| Formula | Symmetry | Case | Functional | Result |
|---|---|---|---|---|
| titanium monoaluminide | P4/mmm, No. 123 | L10 structure, in hydrostatic tension | GGA-PBEsol | hydrostatic tensile stress at a mean linear strain of 12% 20.6 GPa; hydrostatic tensile stress at a mean linear strain of 14% 21.3 GPa; hydrostatic tensile stress at a mean linear strain of 16% 21.5 GPa; hydrostatic tensile stress at a mean linear strain of 18% 21.4 GPa; hydrostatic tensile stress at a mean linear strain of 20% 21.0 GPa |
| CoAl | Pm-3m | in hydrostatic tension | RPBE | hydrostatic tensile stress at a mean linear strain of 0.8% 3.85 GPa; hydrostatic tensile stress at a mean linear strain of 2% 8.86 GPa; hydrostatic tensile stress at a mean linear strain of 4% 15.4 GPa; hydrostatic tensile stress at a mean linear strain of 6% 20.1 GPa; hydrostatic tensile stress at a mean linear strain of 8% 23.7 GPa; hydrostatic tensile stress at a mean linear strain of 10% 25.9 GPa |
| gallium(III) antimonide | F-43m, No. 216 | in hydrostatic tension | GGA-PBEsol | hydrostatic tensile stress at a mean linear strain of 0.8% 1.17 GPa; hydrostatic tensile stress at a mean linear strain of 2% 2.67 GPa; hydrostatic tensile stress at a mean linear strain of 4% 4.58 GPa; hydrostatic tensile stress at a mean linear strain of 6% 5.92 GPa; hydrostatic tensile stress at a mean linear strain of 8% 6.83 GPa; hydrostatic tensile stress at a mean linear strain of 10% 7.39 GPa |
| BAs | F-43m | in hydrostatic tension | RPBE | hydrostatic tensile stress at a mean linear strain of 0.8% 2.84 GPa; hydrostatic tensile stress at a mean linear strain of 2% 6.53 GPa; hydrostatic tensile stress at a mean linear strain of 4% 11.4 GPa; hydrostatic tensile stress at a mean linear strain of 6% 15.0 GPa; hydrostatic tensile stress at a mean linear strain of 8% 17.5 GPa; hydrostatic tensile stress at a mean linear strain of 10% 19.1 GPa |